- Ti4NiPd [P4/mmm], (001) surface, ending in half a plane of Pd over Ti: DFT (r2SCAN) vacuum work function 4.21 eV
- RuSb [Pnma], (001) surface, ending in Sb over Ru: DFT (r2SCAN) mean in-plane tensile surface stress 0.6 N/m
- Ge(SeO$_3$)$_2$ [P2$_1$/c], (001) surface plane, O termination above Se: DFT (r2SCAN) position of filled surface states above the valence band edge 0.94 eV, mean in-plane tensile surface stress 0.4 N/m
- ZnZrNb$_2$O$_8$ [P2], point defect $\mathrm{V_{O}}$, 2e (0.28, 0.8, 0.81), under optimal growth conditions for forming this defect: r²SCAN with HSE06 band edges (remark: further charges may be stable) energy of formation for net charge +2 with the electron chemical potential at the VBM -5.40 eV, energy of formation for net charge +1 with the electron chemical potential at the VBM -1.81 eV, energy of formation for net charge 0 with the electron chemical potential at the VBM 1.91 eV